Simulation summary

The point defect Mo_Ga in delafossite copper gallium oxide (dopant: Mo, 25%) was studied in LDA+U, where its net spin moment of the cell equals 2.984 μB and its largest spin moment on one atom equals 2.250 μB. Within DFT-LDA, a neutral Sn vacancy in BaSn2O3 (Pnna) (24-atom cell) (remark: doubtful) is found to have a net spin moment of the cell of 0.321 μB and a largest spin moment on one atom of 0.068 μB. The point defect Eu_La in rhombohedral perovskite lanthanum gallate (substitution level 1/8) was studied in PBEsol+U, where its net spin moment of the cell equals 6.001 μB and its largest spin moment on one atom equals 6.214 μB. Within DFT (r2SCAN), the point defect V_Cd× (site 5 of 6) in ordered CdSe0.5Te0.5 (Pmm2) (24-atom host supercell) (remark: doubtful) is found to have a net spin moment of the cell of 0.296 μB and a largest spin moment on one atom of 0.041 μB. Within DFT (r2SCAN), the point defect Bi_Cd in Cu2CdSiS4 (I-42m) (substitution level 1/5) is found to have a net spin moment of the cell of 1 μB and a largest spin moment on one atom of 0.318 μB. Hf substituting for V (site 2 of 3) in Ba5V5O14 (P-3m1) (1 in 5) was studied in hybrid DFT (HSE06) (remark: doubtful), where its net spin moment of the cell equals 4 μB and its largest spin moment on one atom equals 2.310 μB. A substitutional Na impurity at the Sc site in wolframite-type ScNbO4 (P2/c) (1 in 4) was studied in DFT (PBEsol), where its net spin moment of the cell equals 2 μB and its largest spin moment on one atom equals 0.381 μB. Within DFT (r2SCAN), the point defect As_Ge (site 1 of 3) in ordered Si0.5Ge0.5 (P-6m2) (substitution level 1/24) (remark: doubtful: the moment doesn't fit the electron count, so bands are partly filled on this k-mesh) is found to have a net spin moment of the cell of 0.561 μB and a largest spin moment on one atom of 0.022 μB. The point defect Rb_Ba (site 1 of 2) in Ba2WO5 (Pnma) (substitution level 1/8) was studied in MS0, where its net spin moment of the cell equals 1.003 μB and its largest spin moment on one atom equals 0.232 μB. The point defect V_In× (site 2 of 4) in In4Al3P6As (R3m) (42-atom host supercell) was studied in mBEEF (remark: doubtful: the moment doesn't fit the electron count, so bands are partly filled on this k-mesh), where its net spin moment of the cell equals 1.786 μB and its largest spin moment on one atom equals 0.188 μB. The point defect V_Ga× (site 3 of 4) in Ga4Al2N5P (Cm) (36-atom host supercell) was studied in PBEsol+SOC (remark: doubtful), where its net spin moment of the cell equals 1.038 μB. Within r2SCAN+D3(BJ), the point defect Vac_F× (next to 1 V) in Ge2VF8 (C2/m) (33-atom host supercell) is found to have a net spin moment of the cell of 4 μB and a largest spin moment on one atom of 1.324 μB.